Calculated properties

neutral Cl atom interacting with a neutral Ar atom in vacuum, lowest-energy state found, ratio of the interatomic potential to the unscreened nuclear repulsion / scalar-relativistic r2SCAN (remark: not checked against measurements) / screening function at r = 2.8 Å -1.15e-07 / screening function at r = 3 Å -2.06e-05
a-Si2N2O, reaction Si-O + H2O → Si-OH + H-O of one molecule with one Si-O bond, one 1.67 Å bond chosen for a low-energy final state, first coordination shell 2 O + 2 N around the attacked Si and 2 Si around the leaving O, whose bond angle is 89° / r2SCAN+rVV10 (remark: a learned potential made the glass; other bonds change too) / ZPE correction to the reaction energy (from the gas-phase molecule and pristine glass) 0.12 eV
a-InGaZnO4 model prepared by cooling at 3 K/ps, O atom (neighbours Zn at 1.92 Å (which has 4 O), Zn at 1.94 Å (4 O), Zn at 2.12 Å (4 O), In at 2.12 Å (5 O)), defect-free, melt-quenched sample 4, broadened by 1 eV, energy scale aligned to the experimental peak of ZnO / r2SCAN with a full core hole (remark: not checked against measurements; a learned potential made the glass) / O K-edge peak absorption cross section (single peak) 1.34 Mb
gas-phase dissociative ionization e⁻ + SiHMe(OEt)2 → SiMe(OEt)2⁺ + H + 2 e⁻ / CCSD(T)//ωB97X-D3(BJ) (remark: not checked against measurements) / thermochemical threshold at 0 K 9.83 eV
splitting of surface-bound NO into adsorbed nitrogen and oxygen atoms on Al-terminated Al3Ti(110) / harmonic transition-state theory on rev-vdW-DF2 (remark: this method missed its lab check on barriers) / base-10 logarithm of the forward reaction rate constant in s⁻¹ at 200 °C 12.6 / base-10 logarithm of the forward reaction rate constant in s⁻¹ at 300 °C 12.7 / base-10 logarithm of the forward reaction rate constant in s⁻¹ at 400 °C 12.8 / log10 of the site-normalized backward rate constant in s⁻¹ at unit coverages, 300 °C -17.8
neutral Hf atom interacting with a neutral Au atom in vacuum, zero of energy at infinitely separated atoms, lowest electronic state obtained / scalar-relativistic MP2 (remark: not checked against measurements; lacks spin-orbit coupling, which matters here; less sure, as one determinant describes the pair poorly) / energy relative to the separated atoms at R = 1.5 Å 27.31 eV
orthorhombic Hf0.5Zr0.5O2 thin film between (111)-oriented TiN electrodes, Al on Ti's site (in the electrode's outer plane that the polarization points towards; nearest its centre are Al at 0.0 Å, N at 2.0 Å and N at 2.3 Å) in a stack / PBEsol on r2SCAN geometries (remark: atoms' shifts narrowly missed their lab check; one small model of the interface; includes a wider rearrangement of the stack; atoms move off their sites; the stack's own moments are left out) / initial-state Ti 2p core-level shift (CLS) in binding energy due to the defect for a single atom at 3.0 Å from its centre (higher in value of 2 inequivalent sites there) 0.02 eV / initial-state contribution to the defect-induced Zr 3d binding-energy shift of an atom 3.0 Å from the defect's center 0.14 eV / defect-induced ΔE_B(Ti 2p) (initial state, one atom 3.1 Å from the defect center, 3rd highest of 3 distinct values there) -0.15 eV / initial-state Ti 2p core-electron binding energy shift (ΔCEBE) induced by the defect on one atom lying 3.1 Å from its centre, the 2nd of 3 classes at that radius from highest to lowest value -0.04 eV / initial-state Ti 2p BE shift due to the defect for the atom with the highest of 3 distinct values 3.1 Å from its center 0.07 eV / initial-state contribution to the defect-induced Zr 3d binding-energy shift of an atom 3.1 Å from the defect's center -0.28 eV
gas-phase formation of IrHCl2 and SiH3SiH2Cl from IrCl3 and Si2H6 via ligand exchange / r2SCAN-D4//ωB97X-D3(BJ) (remark: not checked against measurements; the saddle lies below the separated products; strong spin-orbit coupling is left out) / activation enthalpy at 298 K relative to the separated reactants on the triplet surface -115.2 kJ/mol
β-Si3N4 (0001) with surface densities of 6.0 nm⁻² for NH2 and 6.0 nm⁻² for NH, C atom (in C6H18N3Zr; bonded to 3 H and N; one of 6 alike) of the adsorbed product of the step N-H* + Zr(NMe2)4 → N-Zr(NMe2)3* + HNMe2, surface coverage 0.67 nm⁻² / r2SCAN ΔSCF on r2SCAN+rVV10 geometries (remark: not checked against measurements; the product may have lower forms) / C 1s core-electron binding energy shift (ΔCEBE) from C attached to 3 H and one N in gaseous Zr(N(CH3)2)4 -1.81 eV / initial-state C 1s binding-energy shift vs. C bound to 3 H and N in Zr(NMe2)4(g) -0.97 eV / final-state (screening) part of the C 1s shift (relative to C bonded to 3 H and N in gaseous Zr(NMe2)4) -0.84 eV
tetragonal (P42/nmc) Hf0.5Zr0.5O2 co-doped with La on 6.25% and Ti on 3.12% of the cation sites, with compensating vacancies on 1.56% of the O sites, stress-free, Zr15Hf14La2TiO63 SQS supercell, one configuration / r2SCAN+rVV10 / Bader charge of La (average) 2.15 e / Bader charge of Hf (average) 2.73 e / Bader charge of Zr (average) 2.69 e / Bader charge of Ti (average) 2.30 e / Bader charge of O (average) -1.35 e
a-Al2O3 with an OH site density of 7.2 sites/nm², inhibitor layer of acetylacetone (enol) (bound by Hacac + OH* → C5H7O2* + H2O), 0.9 molecules per nm² in a 1.11 nm² surface cell / r2SCAN+rVV10 (remark: one patch of a glass that a learned potential made; the slab has a lower form) / average oxygen–aluminum distance for the bonds that attach the adsorbate to the surface 1.88 Å / mean Bader (QTAIM) charge of a molecule's largest adsorbed fragment -0.89 e / dipole moment change per cell with respect to the uninhibited surface (positive end outward = positive) 0.63 e Å
Rh on W's site in amorphous W50Si20N30, mean over sites / PBEsol on r2SCAN geometries (remark: not checked against measurements; a learned potential made the glass) / energy of substitution with Rh and W chemical potentials taken from the bulk elements 0.34 eV
monoclinic (P21/c) ZrO2 with Sr on 3.12% of the cation sites and compensating vacancies on 1.56% of the O sites, clamped to the polar phase's (001) plane at -3% biaxial strain, in its own lowest orientation, one quasi-random Zr31SrO63 cell / HSE06 on r2SCAN+rVV10 geometries (remark: not checked against measurements) / E_HOMO − E_HOMO(polar Pca2_1 film), anion-aligned -0.11 eV / conduction band minimum relative to that of the polar Pca21 film (aligned at the anions) -0.01 eV
CuAu-type In0.5Ga0.5As, point defect Mg_{i}, alloy with ordered site occupancies, in the most stable geometry found along its diffusion pathway / r²SCAN (remark: a rival form or path lies close; not checked against measurements) / V_rel (q = +2, E_F = VBM) 23.4 Å^3 / Ω_rel for q = +2 with E_F at the conduction-band minimum 54.1 Å^3
a-HfO2 with an OH site density of 6.7 sites/nm², reaction O-H* + Hf(NMe2)4 → O-Hf(NMe2)3* + HNMe2 (Hf(NMe2)4 = tetrakis(dimethylamido)hafnium) at a full inhibitor layer of trichloro(propyl)silane (bound by Si(nPr)Cl3 + H* → SiC3H7Cl2* + HCl; 2.5 per nm²), 1.19 nm² periodic slab model / optB88-vdW//r2SCAN+rVV10 (remark: not checked against measurements; a higher saddle may lie on the way; a surface atom is drawn up, over an unknown barrier; an unconfirmed saddle; one patch of a glass that a learned potential made) / E_TS relative to the separated reactants 0.73 eV / activation barrier from the adsorbed state 1.90 eV / inhibitor-induced shift in transition-state energy (inhibited minus uninhibited surface, each at its best site) 2.75 eV
bond scission of adsorbed CH2C that gives CHC* and H* on cobalt (0001) / r2SCAN+rVV10//rev-vdW-DF2 (remark: the same calculation in rev-vdW-DF2 missed its lab check) / E_TS − E_IS, with the adsorbed reactant as initial state 0.54 eV